Calculated properties

When gaseous Al(OH2) (name: aquaaluminium) is calculated with ωB97M-V//ωB97X-D3(BJ) (remark: a structure keeps a stray imaginary mode), the Al 3p character of the orbital vacated on vertical ionization is 95 %, the fraction of the vertically ionized orbital outside the occupied free-atom shells is 5 % and the hole-orbital RMS radius (vertical ionisation) is 2.2 Å.

We ran ωB97M-V//ωB97X-D3(BJ) on gaseous AlMe(SMe) (name: (methanethiolato)(methyl)aluminium) and found that its Al 3p character of the orbital vacated on vertical ionization is 35 %, its Al 3s character of the orbital vacated on vertical ionization is 32 %, its S 3p character of the orbital vacated on vertical ionization is 14 %, its C 2p character of the orbital vacated on vertical ionization is 8 %, its fraction of the vertically ionized orbital outside the occupied free-atom shells is 7 % and its hole-orbital RMS radius (vertical ionisation) is 1.9 Å.

When gaseous AlHBr (name: bromohydridoaluminium) is calculated with ωB97M-V//ωB97X-D3(BJ), the Al 3p character of the orbital vacated on vertical ionization is 34 %, the Al 3s character of the orbital vacated on vertical ionization is 32 %, the Br 4p character of the orbital vacated on vertical ionization is 14 %, the H 1s character of the orbital vacated on vertical ionization is 13 %, the fraction of the vertically ionized orbital outside the occupied free-atom shells is 7 % and the hole-orbital RMS radius (vertical ionisation) is 1.9 Å.

We ran ωB97M-V//ωB97X-D3(BJ) on gaseous AlMe(vinyl) (name: methyl(vinyl)aluminium) and found that its Al 3p character of the orbital vacated on vertical ionization is 43 %, its Al 3s character of the orbital vacated on vertical ionization is 29 %, its C 2p character of the orbital vacated on vertical ionization is 14 %, its C 2s character of the orbital vacated on vertical ionization is 4 %, its H 1s character of the orbital vacated on vertical ionization is 4 % and its fraction of the vertically ionized orbital outside the occupied free-atom shells is 7 %.

We ran ωB97M-V//ωB97X-D3(BJ) on gaseous AlH(OH) (name: hydrido(hydroxo)aluminium) and found that its Al 3p character of the orbital vacated on vertical ionization is 36 %, its Al 3s character of the orbital vacated on vertical ionization is 35 %, its H 1s character of the orbital vacated on vertical ionization is 14 %, its O 2p character of the orbital vacated on vertical ionization is 9 %, its fraction of the vertically ionized orbital outside the occupied free-atom shells is 7 % and its hole-orbital RMS radius (vertical ionisation) is 1.7 Å.